First-principles data

Compound; Space group; Case; Theory; Ionization potential [eV]
Sc2Te3; C2/m; (010) surface, 12.2 Å film; HSEsol; 5.39
tetragonal ordered Ba0.25Ca0.75Se(110) surface; P4/mmm; 6.1-Å-thick slab; EV93; 4.01
monoclinic aluminum orthoniobate(001) surface; P2/c; 7.3-Å-thick slab; GGA-PBEsol; 6.63
orthorhombic ScAlTa2O8(100) surface; Cmmm; 9.7-Å-thick slab; r2SCAN+rVV10; 6.35